At the DFT (LDA) level, a bilayer of α-In2Se3 (fourfold side up) on α-In2Se3 (fourfold side down) in AbBcA BaCcB stacking (under a vertical pressure of 2 GPa, sites lettered from the bottom, anions in capitals) (remark: not checked against measurements; a layer's own planes slip at some shifts, so it may keep its form only by symmetry) shows a valence band edge referenced to the upper vacuum level of -4.920 eV and a CBM vs. vacuum (top surface) of -4.609 eV.
According to r2SCAN+rVV10, a top Zr atom (originally bonded to 6 F) carrying 3 acac (the surface has 3 F fewer) on β-ZrF4(100) slab (1.54 nm² cell) (remark: a state may be metastable; crowded by its periodic images) has a net Bader charge on the Zr atom of 2.90 e, a total ligand charge from Bader analysis of -1.76 e, an outward relaxation of the Zr atom of 0.12 Å, a minimum Zr-surface bond length of 2.11 Å and a N_b(Zr–surface), remaining of 5.
According to HSE06-D3(BJ)//r2SCAN+rVV10, the reaction EtSH → SEt* + H* (by S-H scission; EtSH = ethanethiol) on non-crystalline HfO2 with 6.7 surface OH groups per square nanometer (1.19 nm² cell) (remark: not checked against measurements; one patch of a glass that a learned potential made; other bonds change too) has a reaction energy from the separated reactants to the adsorbed products, with the surface annealed of -1.04 eV.
According to DFT-HSE06, substitutional Be on the Si site in alpha-quartz SiO2 in P3_221, no. 154 (charge -1, spin 1/2, about C1 symmetry, nucleus: Si with 4 O at 1.61 to 1.62 Å, 1.61 Å from the atom with the most spin) has an integrated spin magnetization in the atom's Voronoi volume of 0.002 electrons, a l = 0 projected spin population in the atom's PAW sphere of -0.002 electrons, a p-orbital spin population in the atom's PAW sphere of -0.003 electrons and an integrated d spin density inside the atomic PAW sphere of 0.005 electrons.
According to LAK on r2SCAN geometries, an O atom (bonded to 4 In; 2.95 Å from the defect) at interstitial H (charge +1; as a hydroxyl; nearest metals In at 2.7 Å, In at 2.7 Å, In at 2.8 Å, In at 3.2 Å and Ga at 3.4 Å) in amorphous 2:1:1 indium-gallium-zinc oxide (remark: such values missed their lab check; a learned potential made the glass) has a ¹⁷O quadrupolar coupling constant C_Q of -1.63 MHz.
At the PBE0-D3(BJ)//ωB97X-D3(BJ) level, the gas-phase dissociative ionization e⁻ + InMe(NEtMe) → In(NEtMe) + CH3⁺ + 2 e⁻ (remark: not checked against measurements) shows an E_th (thermochemical, 0 K) of 10.79 eV.
According to transition-state theory on optB88-vdW//r2SCAN+rVV10, the reaction [C5H9O2]* + Ru(EtCp)2 → EtCp* + [C5H9O2]Ru(EtCp)* (Ru(EtCp)2 = bis(ethylcyclopentadienyl)ruthenium) at a full inhibitor layer of pivalic acid (bound by tBuCOOH → C5H9O2* + ½ H2; 3.9 per nm²), less one molecule per cell, on clean (100) surface of TiN (1.78 nm² cell, gas at 10 Pa) (remark: not checked against measurements; a lower path may exist; a structure isn't fully relaxed; from a constrained structure, not a true saddle; its electronic state is in doubt; the final products' energy is unknown; with estimated vibrations) has a log10 of net reaction events per site per second at 150 °C, disregarding competing reactions of -79.9, a log10 of net reaction events per site per second at 250 °C, disregarding competing reactions of -64.8 and a log10 of net reaction events per site per second at 350 °C, disregarding competing reactions of -54.5.
At the DFT-HSE06 level, a substitutional Na atom in C in Fd-3m, no. 227 (in its lowest form at each charge) (remark: the spin is unsure) shows a relaxation volume ΔV_rel of the +1 charge state, Fermi energy at the valence band edge of 10.4 Å3, a relaxation volume of the defect with charge +1, electron chemical potential at the CBM of 11.3 Å3, a linear strain dependence of the formation energy under in-plane biaxial tension on (001), defect charge +1, Fermi level pinned at the valence band edge of -538 meV/% and a first derivative of the defect formation energy with respect to tensile strain, [110] uniaxial stress, q = +1, Fermi level pinned at the top of the valence band of -266 meV/%.
According to PBE0-D3(BJ)//ωB97X-D3(BJ), the gas-phase ion-pair formation e⁻ + InMe3(NMe3) → InMe2(NMe3)⁺ + CH3⁻ + e⁻ (remark: not checked against measurements) has an E_th (thermochemical, 0 K) of 7.71 eV.
According to vdW-DF2, MoO2Cl2 adsorbed on bare Ni(111) (coverage 1.20 per nm², intact) (remark: the same calculation in r2SCAN+rVV10 missed its lab check; at best metastable, as a reacted form is lower in r2SCAN+rVV10) has a ΔE_ads (negative means binding) of -1.00 eV.
At the RPBE level, NH2 on clean Ru(0001) (coverage 0.99 per nm², intact) (remark: the same calculation in r2SCAN+rVV10 missed its lab check) shows a ΔE_ads (negative means binding) of -2.69 eV.
According to rev-vdW-DF2, the reaction RuCp2* + H* → Ru(Cp)* + CpH* on Ru/Si-terminated CsCl-type RuSi(110) (remark: this method puts whole depositions too far uphill) has a ΔE_rxn (species adsorbed separately) of -1.20 eV.